Calculations on rhombohedral BCsF₂O₃Zn₂ (space group R32) with HSE06 yield a computed band gap of 5.48 eV.

With HSE06, we obtain for alpha-B₂BaO₄ a computed band gap of 6.19 eV. In experiments on B2BaO4 (β, R3c), the band gap is 6.2 eV (single crystal, 298 K, direct).

With HSE06, we obtain for Ca3Ce2PaP6 (space group C2/m) a computed band gap of 0.00 eV.

Calculations on Li3NdTm2Se6 (space group C2/m) with HSE06 (remark: 4f levels left out) yield a computed band gap of 2.35 eV.

With HSE06, we obtain for orthorhombic C₂F₅O₄RbSb₂ (space group P2₁2₁2₁) a computed band gap of 4.61 eV.

With HSE06, we obtain for triclinic Cl₃CuGaI (space group P1) a computed band gap of 3.64 eV.

With r²SCAN, we obtain for tetragonal Al₈Au₄GaSr (space group P4mm) a computed band gap of 0.00 eV.

Calculations on CsGeSbTe3 (space group P21/m) with HSE06 yield a computed band gap of 1.00 eV.

With HSE06, we obtain for Sr4Ta2O9 (space group Pbcn) a computed band gap of 5.74 eV. In experiments on Sr4Ta2O9 (cubic), the band gap is 4.81 eV (powder).

With HSE06, we obtain for rhombohedral C₂CaLi₂O₆ (space group R3̄) a computed band gap of 6.51 eV.

Calculations on tetragonal Ni₂PdPt₉ (space group P4/mmm) with r²SCAN yield a computed band gap of 0.00 eV.

Calculations on monoclinic FeNb₂S₆ (space group C2/m) with HSE06 yield a computed band gap of 0.00 eV.

With HSE06, we obtain for orthorhombic Cl₂Cs₂I₂Pd (space group Pmm2) a computed band gap of 2.20 eV.

With HSE06, we obtain for triclinic B₈Bi₂O₁₅ (space group P1̄) a computed band gap of 5.67 eV.

With HSE06, we obtain for Nd4PdO7 (space group P-1) (remark: 4f levels left out) a computed band gap of 2.67 eV.

With HSE06, we obtain for triclinic C₃₀H₂₄Cl₆N₄O₈Zn₂ (space group P1̄) a computed band gap of 2.89 eV.

Calculations on tetragonal NVZnZr₂ (space group P4/mmm) with r²SCAN yield a computed band gap of 0.00 eV.

With GW (G0W0 from r2SCAN), we obtain for monoclinic ordered Hf₀.₅Zr₀.₅O₂ (space group P2₁/c) a computed band gap of 5.90 eV.

Calculations on triclinic CsO₈PuS₂ (space group P1̄) with HSE06 yield a computed band gap of 3.79 eV.

With HSE06, we obtain for orthorhombic Cs₂Pa₂S₅ (space group Cmce) a computed band gap of 0.73 eV.

With HSE06, we obtain for barite-type BaO₄Se a computed band gap of 6.16 eV.

Calculations on K2CuCrS4 (space group Fddd) with HSE06 yield a computed band gap of 0.98 eV.

With HSE06, we obtain for trigonal BaCu₂EuSb₂ (space group P3̄m1) a computed band gap of 0.00 eV.

With HSE06, we obtain for triclinic O₈V₃Zn₂ (space group P1̄) a computed band gap of 2.57 eV.